r2SCAN+rVV10//rev-vdW-DF2 predicts that the reaction Ir(C2H4)2(acac)(g) → Ir(s) + C2H4(g) + 5/2 C2H2(g) + 2 CO(g) + 3 H2(g) (acac: acetylacetonate) (remark: this method missed its lab check, putting depositions too far uphill) has a ΔEel for the reaction of 9.40 eV, a free energy change of the reaction at 200 °C, 1 bar of each gas of 3.10 eV, a free energy change of the reaction at 300 °C, 1 bar of each gas of 2.01 eV and a free energy change of the reaction at 400 °C, 1 bar of each gas of 0.90 eV.

optB88-vdW//rev-vdW-DF2 predicts that the reaction Cu(hfac)2(g) + Si2H6(g) → Cu(s) + 2 SiH3OC(CF3)(CHC(CF3)(O))(g) (hfac: hexafluoroacetylacetonate) (remark: this method missed its lab check, putting depositions too far uphill) has a ΔEel for the reaction of -1.63 eV, a free energy change of the reaction at 200 °C, 1 bar of each gas of -1.74 eV, a free energy change of the reaction at 300 °C, 1 bar of each gas of -1.78 eV and a free energy change of the reaction at 400 °C, 1 bar of each gas of -1.82 eV.

optB88-vdW//rev-vdW-DF2 predicts that the reaction CoCp2(g) + CH3CH(CH3)OH(g) → Co(s) + 2 CpH(g) + CH3C(CH3)O(g) (remark: this method missed its lab check, putting depositions too far uphill) has a ΔEel for the reaction of 0.29 eV, a free energy change of the reaction at 200 °C, 1 bar of each gas of -0.64 eV, a free energy change of the reaction at 300 °C, 1 bar of each gas of -0.81 eV and a free energy change of the reaction at 400 °C, 1 bar of each gas of -0.98 eV.

rev-vdW-DF2 gives W(CO)6(g) + 6 CH3OH(g) → W(s) + 12 HCHO(g) (remark: this method missed its lab check, putting depositions too far uphill) a ΔEel for the reaction of 9.46 eV, a free energy change of the reaction at 200 °C, 1 bar of each gas of 5.14 eV, a free energy change of the reaction at 300 °C, 1 bar of each gas of 4.44 eV and a free energy change of the reaction at 400 °C, 1 bar of each gas of 3.74 eV.

RPBE//rev-vdW-DF2 gives the deposition of TiSi2(s) from TiCl4(g) and 8 SiH3Cl(g), releasing 6 SiH2Cl2(g) and 6 H2(g) (remark: this method missed its lab check, putting depositions too far uphill) a ΔEel for the reaction of 0.01 eV, a free energy change of the reaction at 200 °C, 1 bar of each gas of -1.42 eV, a free energy change of the reaction at 300 °C, 1 bar of each gas of -1.69 eV and a free energy change of the reaction at 400 °C, 1 bar of each gas of -1.97 eV.

RPBE//rev-vdW-DF2 gives the reaction Ni(CH2CHCH2)Cp(g) + 3 CH3CH(CH3)OH(g) → Ni(s) + 3 CH3C(CH3)O(g) + 8/3 CH3CHCH2(g) (remark: this method missed its lab check, putting depositions too far uphill) a ΔEel for the reaction of -0.76 eV, a free energy change of the reaction at 200 °C, 1 bar of each gas of -2.72 eV, a free energy change of the reaction at 300 °C, 1 bar of each gas of -3.09 eV and a free energy change of the reaction at 400 °C, 1 bar of each gas of -3.45 eV.

optB88-vdW//rev-vdW-DF2 gives the reaction NiCp2(g) → Ni(s) + 15/2 C(s) + 5/2 CH4(g) (remark: this method missed its lab check, putting depositions too far uphill) a ΔEel for the reaction of -5.64 eV, a free energy change of the reaction at 200 °C, 1 bar of each gas of -6.30 eV, a free energy change of the reaction at 300 °C, 1 bar of each gas of -6.43 eV and a free energy change of the reaction at 400 °C, 1 bar of each gas of -6.54 eV.

rev-vdW-DF2 gives the reaction Pt(acac)2(g) → Pt(s) + 3 C2H2(g) + 4 CO(g) + 4 H2(g) (acac: acetylacetonate) (remark: this method missed its lab check, putting depositions too far uphill) a ΔEel for the reaction of 12.26 eV, a free energy change of the reaction at 200 °C, 1 bar of each gas of 3.79 eV, a free energy change of the reaction at 300 °C, 1 bar of each gas of 2.31 eV and a free energy change of the reaction at 400 °C, 1 bar of each gas of 0.83 eV.